First-principles data

Compound, Space group, Theory, net spin moment [Bohr magnetons per atom]
CaPbF6 (calcium hexafluoroplumbate), "R-3, #148", r²SCAN, 0.00
Ni2In-type barium fluoride, -, GGA-PBE, 0.00
Zr2Ir7Ge, "I4/mmm, #139", GGA-PBE, 0.00
Cs2NaMnCl6, "P4/mmm, #123", r2SCAN+U+rVV10, 0.00